Relaxed structures from a DFT study of interstitial Ca at the perfect screw dislocation in Si (Fd-3m)

They can include metastable forms and reference structures, such as a clean host or a free molecule. Learned potentials proposed many of the starting structures, and made any amorphous part.

The defect in the dipole's cell (CaSi576), relaxed in r2SCAN:
577
Lattice="20.3435 -18.8596 1.9249 19.8426 18.8596 -1.9245 0 0 15.3992" pbc="T T T"
Si 28.887 9.818 -0.968
Si 13.288 8.959 -0.688
Si 26.647 9.095 -0.735
Si 13.281 6.605 -0.621
Si 15.507 9.768 -0.55
Si 24.412 13.014 -0.59
Si 17.761 5.876 -0.457
Si 24.429 5.931 -0.527
Si 19.973 9.04 -0.495
Si 22.194 9.845 -0.541
Si 15.511 12.125 -0.522
Si 22.191 12.203 -0.49
Si 19.978 6.684 -0.45
Si 17.728 12.93 -0.446
Si 22.232 2.77 -0.28
Si 17.788 3.522 -0.312
Si 17.711 15.285 -0.317
Si 19.921 16.104 -0.296
Si 15.729 0.363 -0.023
Si 22.241 0.421 0.009
Si 39.093 0.39 -0.005
Si 19.862 18.456 -0.049
Si 13.566 -0.453 0.051
Si 26.66 -0.372 0.075
Si 5.6 0.443 0.078
Si 28.807 0.506 0.303
Si 24.637 -3.504 0.425
Si 13.502 -2.812 0.363
Si 5.487 2.787 0.358
Si 34.522 3.469 0.374
Si 32.3 2.645 0.483
Si 11.318 -3.702 0.643
Si 26.857 -2.697 0.578
Si 7.719 3.508 0.612
Si 11.306 -6.021 0.714
Si 7.71 5.882 0.71
Si 30.004 6.668 0.823
Si 29.145 -9.044 0.932
Si 29.149 -6.683 0.861
Si 30.016 9.027 0.907
Si 9.054 -6.685 1.035
Si 9.928 9.008 0.983
Si 27.759 5.979 1.135
Si 9.926 6.646 1.059
Si 31.386 -5.97 1.193
Si 27.768 3.647 1.16
Si 12.17 9.733 1.204
Si 25.532 9.882 1.223
Si 31.398 -3.621 1.286
Si 25.539 12.236 1.292
Si 6.766 -2.664 1.373
Si 12.204 2.678 1.357
Si 14.41 5.842 1.353
Si 16.633 6.643 1.445
Si 23.312 6.712 1.405
Si 16.628 8.999 1.393
Si 23.314 9.07 1.37
Si 18.849 9.804 1.433
Si 14.39 12.897 1.395
Si 4.547 -3.484 1.489
Si 33.608 -2.819 1.525
Si 25.579 2.783 1.536
Si 14.425 3.484 1.501
Si 21.093 5.909 1.486
Si 18.843 12.159 1.474
Si 21.06 12.967 1.461
Si 10.287 -0.549 1.605
Si 18.907 2.737 1.649
Si 21.117 3.555 1.626
Si 21.035 15.321 1.601
Si 33.583 -0.467 1.789
Si 2.206 0.418 1.903
Si 12.406 0.354 1.889
Si 18.95 0.387 1.929
Si 25.537 0.43 1.94
Si 35.777 0.359 1.895
Si 16.755 -0.433 1.969
Si 23.354 -0.372 1.962
Si 6.679 -0.339 2.026
Si 19.171 -16.119 2.17
Si 21.378 -15.301 2.196
Si 21.276 -3.535 2.227
Si 16.826 -2.786 2.196
Si 35.674 2.704 2.242
Si 21.352 -12.946 2.33
Si 19.087 -6.699 2.344
Si 14.615 -3.591 2.294
Si 23.485 -2.715 2.283
Si 4.364 3.577 2.285
Si 16.88 -12.22 2.365
Si 23.569 -12.143 2.41
Si 16.874 -9.862 2.42
Si 23.567 -9.786 2.446
Si 19.096 -9.055 2.382
Si 14.628 -5.946 2.42
Si 21.305 -5.89 2.36
Si 14.655 -13.027 2.45
Si 25.79 -6.622 2.529
Si 10.156 -2.772 2.511
Si 31.15 3.487 2.518
Si 12.409 -9.094 2.614
Si 25.786 -8.979 2.588
Si 12.414 -6.745 2.626
Si 28.04 -3.487 2.612
Si 28.028 -5.858 2.718
Si 8.813 2.868 2.66
Si 31.15 5.852 2.67
Si 28.83 0.542 2.807
Si 8.711 0.562 2.934
Si 28.89 9.83 2.885
Si 7.935 -5.864 3.028
Si 28.905 2.865 3.028
Si 32.526 -6.784 3.121
Si 11.059 5.847 3.053
Si 26.639 6.751 3.092
Si 26.651 9.097 3.111
Si 7.948 -3.496 3.15
Si 30.283 -2.832 3.184
Si 11.061 3.481 3.191
Si 13.286 6.625 3.241
Si 13.284 8.983 3.178
Si 24.433 5.93 3.32
Si 15.508 9.774 3.304
Si 22.191 9.839 3.311
Si 15.506 12.129 3.333
Si 24.409 13.003 3.262
Si 34.728 -3.608 3.443
Si 17.755 5.869 3.396
Si 19.974 6.678 3.404
Si 19.97 9.033 3.358
Si 22.189 12.196 3.36
Si 17.723 12.936 3.407
Si 3.401 -2.719 3.477
Si 15.563 2.697 3.485
Si 17.779 3.513 3.539
Si 24.452 3.572 3.453
Si 17.703 15.292 3.539
Si 36.936 -2.792 3.55
Si 22.237 2.771 3.568
Si 19.912 16.107 3.56
Si 3.247 -0.378 3.818
Si 36.902 -0.438 3.787
Si 15.6 0.356 3.849
Si 22.259 0.421 3.846
Si 32.59 0.379 3.782
Si 39.101 0.385 3.836
Si 19.842 18.458 3.832
Si 13.376 -0.46 3.942
Si 20.08 -0.402 3.868
Si 26.832 -0.3 3.865
Si 5.411 0.438 3.898
Si 30.516 -0.6 3.954
Si 22.498 -16.091 4.098
Si 18.044 -15.34 4.126
Si 17.948 -3.57 4.136
Si 20.157 -2.753 4.121
Si 13.49 -2.804 4.214
Si 5.475 2.797 4.21
Si 34.542 3.494 4.226
Si 18.012 -12.984 4.268
Si 24.688 -12.929 4.338
Si 20.232 -12.174 4.264
Si 20.223 -9.817 4.309
Si 15.754 -6.727 4.332
Si 22.441 -6.649 4.31
Si 17.971 -5.924 4.262
Si 24.646 -3.466 4.263
Si 32.328 2.688 4.332
Si 13.538 -12.241 4.42
Si 15.757 -9.083 4.36
Si 22.446 -9.009 4.356
Si 24.663 -5.833 4.409
Si 26.87 -2.646 4.401
Si 26.911 -12.149 4.512
Si 13.538 -9.888 4.491
Si 26.91 -9.794 4.528
Si 11.259 -3.526 4.459
Si 7.659 3.687 4.499
Si 11.265 -5.901 4.55
Si 7.67 6.007 4.575
Si 29.147 -6.689 4.703
Si 30.014 6.66 4.659
Si 30.021 9.02 4.748
Si 29.14 -9.047 4.775
Si 9.929 9.028 4.832
Si 9.05 -6.667 4.894
Si 9.922 6.669 4.904
Si 31.405 -6.044 5.019
Si 27.768 3.626 5.009
Si 27.77 5.963 4.965
Si 31.416 -3.728 5.086
Si 12.161 9.771 5.076
Si 25.534 9.863 5.078
Si 25.533 12.219 5.148
Si 6.776 -2.695 5.195
Si 12.213 2.647 5.236
Si 14.409 5.827 5.204
Si 16.629 8.997 5.243
Si 23.313 9.064 5.22
Si 4.554 -3.501 5.336
Si 21.098 5.905 5.337
Si 16.63 6.639 5.298
Si 23.316 6.707 5.254
Si 18.85 9.805 5.282
Si 18.848 12.161 5.321
Si 14.386 12.909 5.252
Si 21.067 12.971 5.309
Si 33.598 -2.834 5.367
Si 25.581 2.781 5.38
Si 14.433 3.466 5.357
Si 21.045 15.328 5.447
Si 8.693 0.532 5.455
Si 18.909 2.735 5.498
Si 21.12 3.55 5.475
Si 33.678 -0.474 5.644
Si 6.574 -0.371 5.731
Si 25.601 0.423 5.728
Si 16.785 -0.433 5.775
Si 23.381 -0.357 5.794
Si 2.204 0.418 5.804
Si 18.979 0.385 5.758
Si 35.838 0.356 5.767
Si 12.297 0.322 5.886
Si 19.169 -16.124 6.018
Si 21.38 -15.31 6.044
Si 16.827 -2.784 6.038
Si 14.616 -3.593 6.14
Si 21.289 -3.527 6.079
Si 23.498 -2.7 6.13
Si 35.676 2.699 6.093
Si 4.36 3.578 6.14
Si 21.354 -12.954 6.179
Si 16.889 -12.208 6.217
Si 19.1 -9.047 6.234
Si 19.092 -6.692 6.197
Si 21.311 -5.882 6.211
Si 14.669 -13.01 6.307
Si 23.573 -12.15 6.26
Si 16.88 -9.852 6.271
Si 23.566 -9.793 6.295
Si 14.632 -5.948 6.261
Si 12.408 -9.086 6.434
Si 25.792 -9.01 6.429
Si 12.409 -6.73 6.427
Si 25.786 -6.647 6.368
Si 28.002 -3.504 6.418
Si 30.453 -0.62 6.388
Si 8.822 2.755 6.365
Si 31.139 3.476 6.364
Si 10.164 -2.884 6.505
Si 28.479 0.531 6.52
Si 31.137 5.846 6.52
Si 28.013 -5.868 6.557
Si 28.889 9.811 6.73
Si 10.265 -0.579 6.787
Si 7.918 -5.865 6.886
Si 30.246 -2.888 6.912
Si 28.895 2.801 6.86
Si 11.042 5.846 6.894
Si 26.655 6.71 6.947
Si 32.508 -6.735 7.008
Si 7.917 -3.5 7.029
Si 11.029 3.478 7.012
Si 13.286 8.963 7.016
Si 26.657 9.064 6.962
Si 13.279 6.608 7.082
Si 24.413 13.014 7.114
Si 17.763 5.874 7.246
Si 24.436 5.923 7.169
Si 19.974 9.038 7.207
Si 15.505 9.771 7.151
Si 22.195 9.843 7.161
Si 15.508 12.13 7.18
Si 22.193 12.202 7.211
Si 34.715 -3.596 7.297
Si 3.417 -2.714 7.319
Si 15.581 2.702 7.343
Si 24.456 3.567 7.301
Si 19.98 6.682 7.253
Si 17.727 12.932 7.254
Si 36.925 -2.787 7.409
Si 22.242 2.766 7.42
Si 17.79 3.52 7.391
Si 17.707 15.287 7.383
Si 19.917 16.105 7.403
Si 32.422 0.31 7.535
Si 19.859 18.457 7.649
Si 3.378 -0.372 7.676
Si 20.084 -0.399 7.73
Si 26.718 -0.378 7.747
Si 36.874 -0.438 7.685
Si 15.732 0.361 7.684
Si 22.29 0.418 7.703
Si 39.064 0.387 7.708
Si 13.568 -0.455 7.755
Si 5.602 0.444 7.779
Si 22.492 -16.088 7.958
Si 18.044 -15.339 7.977
Si 17.947 -3.563 7.985
Si 20.16 -2.75 7.97
Si 18.013 -12.984 8.117
Si 20.232 -12.177 8.111
Si 17.967 -5.919 8.112
Si 24.642 -3.492 8.112
Si 13.503 -2.814 8.064
Si 5.488 2.789 8.057
Si 34.524 3.466 8.076
Si 24.69 -12.925 8.197
Si 20.224 -9.821 8.157
Si 15.752 -9.082 8.211
Si 22.445 -9.014 8.204
Si 15.747 -6.724 8.184
Si 22.439 -6.657 8.158
Si 32.294 2.645 8.169
Si 13.525 -12.231 8.268
Si 13.524 -9.866 8.338
Si 24.662 -5.852 8.252
Si 11.318 -3.704 8.344
Si 26.873 -2.699 8.258
Si 7.719 3.512 8.31
Si 26.905 -12.123 8.41
Si 26.908 -9.771 8.405
Si 11.306 -6.024 8.414
Si 7.71 5.888 8.408
Si 30.013 6.652 8.516
Si 29.144 -9.029 8.628
Si 29.141 -6.662 8.551
Si 30.018 9.016 8.604
Si 9.054 -6.689 8.735
Si 9.926 9.019 8.678
Si 27.784 5.92 8.834
Si 9.925 6.655 8.756
Si 31.359 -5.898 8.878
Si 27.784 3.563 8.868
Si 12.161 9.763 8.892
Si 25.54 9.863 8.919
Si 31.36 -3.516 8.968
Si 25.543 12.222 8.988
Si 6.767 -2.664 9.073
Si 12.203 2.677 9.056
Si 14.411 5.841 9.051
Si 16.632 6.644 9.144
Si 23.319 6.706 9.102
Si 16.628 9 9.091
Si 23.318 9.064 9.068
Si 18.849 9.804 9.131
Si 14.384 12.912 9.092
Si 4.548 -3.484 9.191
Si 33.593 -2.809 9.224
Ca 29.823 0.257 9.245
Si 25.576 2.786 9.237
Si 14.425 3.483 9.2
Si 21.099 5.905 9.186
Si 18.844 12.16 9.171
Si 21.061 12.967 9.159
Si 10.286 -0.55 9.306
Si 18.914 2.735 9.35
Si 21.125 3.55 9.326
Si 21.036 15.321 9.297
Si 33.475 -0.469 9.512
Si 2.204 0.42 9.601
Si 12.404 0.353 9.589
Si 18.972 0.385 9.63
Si 25.634 0.447 9.632
Si 35.702 0.362 9.615
Si 16.77 -0.434 9.671
Si 23.429 -0.37 9.661
Si 6.682 -0.339 9.724
Si 19.161 -16.121 9.873
Si 21.372 -15.303 9.897
Si 21.289 -3.531 9.928
Si 16.83 -2.787 9.896
Si 21.349 -12.947 10.031
Si 19.091 -6.697 10.044
Si 14.618 -3.593 9.995
Si 23.507 -2.717 9.986
Si 35.654 2.705 9.956
Si 4.364 3.579 9.983
Si 16.877 -12.223 10.065
Si 23.567 -12.143 10.11
Si 16.873 -9.863 10.12
Si 23.566 -9.784 10.146
Si 19.096 -9.055 10.082
Si 14.629 -5.948 10.12
Si 21.312 -5.887 10.06
Si 14.649 -13.028 10.15
Si 25.788 -6.615 10.228
Si 10.155 -2.774 10.211
Si 12.41 -9.099 10.312
Si 25.786 -8.974 10.287
Si 12.414 -6.749 10.325
Si 28.032 -3.475 10.316
Si 31.154 3.48 10.25
Si 28.027 -5.85 10.418
Si 8.814 2.87 10.357
Si 31.138 5.851 10.38
Si 8.713 0.563 10.633
Si 28.891 9.821 10.583
Si 7.936 -5.868 10.727
Si 11.058 5.851 10.749
Si 32.511 -6.743 10.802
Si 7.948 -3.499 10.849
Si 28.911 2.858 10.787
Si 26.656 6.714 10.796
Si 26.659 9.069 10.805
Si 30.248 -2.751 10.917
Si 11.061 3.484 10.888
Si 13.284 6.631 10.932
Si 13.281 8.992 10.863
Si 24.438 5.928 11.02
Si 15.506 9.778 10.999
Si 22.192 9.838 11.008
Si 15.505 12.134 11.026
Si 24.41 13.001 10.955
Si 34.718 -3.591 11.146
Si 17.755 5.868 11.093
Si 19.975 6.677 11.101
Si 19.971 9.033 11.055
Si 22.19 12.195 11.057
Si 17.723 12.939 11.102
Si 36.932 -2.786 11.247
Si 3.401 -2.717 11.174
Si 15.563 2.695 11.183
Si 17.779 3.512 11.235
Si 24.459 3.574 11.163
Si 17.705 15.294 11.232
Si 22.245 2.767 11.27
Si 19.915 16.108 11.255
Si 3.251 -0.376 11.512
Si 36.888 -0.433 11.48
Si 15.6 0.354 11.543
Si 22.305 0.417 11.548
Si 39.093 0.386 11.527
Si 19.851 18.459 11.517
Si 13.376 -0.461 11.638
Si 20.11 -0.401 11.568
Si 26.715 -0.33 11.645
Si 5.413 0.439 11.593
Si 32.488 0.371 11.572
Si 22.498 -16.09 11.796
Si 18.032 -15.344 11.829
Si 17.952 -3.57 11.835
Si 20.163 -2.753 11.82
Si 13.489 -2.806 11.912
Si 5.476 2.798 11.908
Si 34.525 3.488 11.942
Si 18.004 -12.988 11.97
Si 24.689 -12.927 12.037
Si 20.225 -12.179 11.964
Si 20.219 -9.821 12.009
Si 15.754 -6.729 12.032
Si 22.437 -6.656 12.012
Si 17.972 -5.925 11.962
Si 24.642 -3.484 11.979
Si 28.676 0.876 12.017
Si 13.532 -12.249 12.126
Si 15.754 -9.087 12.061
Si 22.442 -9.015 12.056
Si 24.66 -5.847 12.116
Si 26.867 -2.674 12.13
Si 30.427 -0.609 12.094
Si 32.304 2.69 12.085
Si 26.911 -12.145 12.211
Si 13.534 -9.894 12.193
Si 26.911 -9.789 12.227
Si 11.265 -5.905 12.25
Si 11.258 -3.529 12.158
Si 7.66 3.688 12.197
Si 7.67 6.007 12.274
Si 29.148 -6.68 12.405
Si 30 6.654 12.377
Si 29.142 -9.04 12.474
Si 9.931 9.027 12.53
Si 30.018 9.015 12.451
Si 9.05 -6.674 12.592
Si 9.923 6.668 12.601
Si 31.403 -6.015 12.711
Si 27.755 5.964 12.712
Si 31.42 -3.692 12.803
Si 27.781 3.61 12.801
Si 12.165 9.766 12.764
Si 25.534 9.862 12.766
Si 25.533 12.218 12.839
Si 6.775 -2.695 12.893
Si 12.212 2.648 12.933
Si 14.408 5.83 12.897
Si 16.628 8.998 12.938
Si 23.313 9.065 12.917
Si 14.391 12.908 12.948
Si 4.554 -3.502 13.031
Si 21.097 5.905 13.033
Si 16.629 6.639 12.993
Si 23.315 6.708 12.952
Si 18.849 9.805 12.979
Si 18.847 12.162 13.017
Si 21.067 12.971 13.006
Si 33.608 -2.806 13.076
Si 25.572 2.784 13.096
Si 14.431 3.468 13.052
Si 21.045 15.328 13.144
Si 8.692 0.533 13.153
Si 18.907 2.736 13.193
Si 21.118 3.55 13.172
Si 33.685 -0.451 13.388
Si 6.573 -0.372 13.429
Si 18.976 0.384 13.445
Si 16.783 -0.435 13.466
Si 23.37 -0.371 13.539
Si 2.21 0.419 13.495
Si 25.556 0.438 13.495
Si 35.849 0.365 13.462
Si 12.295 0.323 13.581
Si 19.167 -16.124 13.716
Si 21.379 -15.311 13.742
Si 16.825 -2.785 13.735
Si 14.614 -3.595 13.838
Si 21.282 -3.534 13.782
Si 23.493 -2.716 13.845
Si 35.682 2.704 13.797
Si 4.362 3.576 13.838
Si 21.353 -12.956 13.878
Si 16.88 -12.213 13.92
Si 19.096 -9.052 13.935
Si 19.088 -6.696 13.898
Si 21.307 -5.889 13.913
Si 14.657 -13.015 14.017
Si 23.572 -12.154 13.959
Si 16.875 -9.857 13.973
Si 23.563 -9.798 13.995
Si 14.63 -5.95 13.96
Si 12.405 -9.09 14.136
Si 25.79 -9.019 14.132
Si 12.408 -6.733 14.127
Si 25.783 -6.659 14.076
Si 8.822 2.755 14.064
Si 31.106 3.462 14.099
Si 28.008 -3.528 14.161
Si 10.163 -2.884 14.203
Si 31.118 5.834 14.238
Si 28.011 -5.888 14.269
Si 30.447 -0.686 14.537
Si 10.264 -0.579 14.484
Si 7.918 -5.866 14.584
Si 28.9 2.672 14.636
Si 11.042 5.845 14.592
Si 32.516 -6.742 14.693
Si 7.916 -3.5 14.727
Si 30.267 -2.977 14.69
Si 11.03 3.477 14.711
Si 26.634 6.755 14.656
Si 34.728 -3.597 14.996
Si 3.418 -2.715 15.016
Si 15.578 2.705 15.039
Si 24.447 3.576 15.015
Si 36.937 -2.787 15.104
Si 32.46 0.313 15.292
Si 3.377 -0.373 15.373
Si 20.049 -0.402 15.425
Si 36.914 -0.436 15.363
Si 22.494 -16.088 15.654
Si 18.048 -15.336 15.676
Si 17.938 -3.566 15.683
Si 20.148 -2.753 15.67
Si 18.015 -12.983 15.817
Si 20.233 -12.177 15.81
Si 17.961 -5.923 15.812
Si 24.69 -12.928 15.896
Si 20.222 -9.822 15.857
Si 15.746 -9.086 15.912
Si 22.443 -9.018 15.904
Si 15.742 -6.728 15.884
Si 22.435 -6.662 15.86
Si 13.51 -12.239 15.977
Si 13.518 -9.872 16.04
Si 24.657 -5.862 15.958
Si 26.905 -12.13 16.11
Si 26.907 -9.78 16.107
